Calculated properties

interstitial H at the Σ3 (111)[1-10] symmetric tilt grain boundary in fluorite NiSi2, lowest-energy site, one solute atom per 0.88 nm² by r²SCAN => closest H-Ni separation at the solute atom 1.53 angstrom, closest H-Si separation at the solute atom 1.81 angstrom, net atomic charge of the H solute (Bader) -0.32 e, hydrogen solute atomic volume from Voronoi analysis 13.7 Å³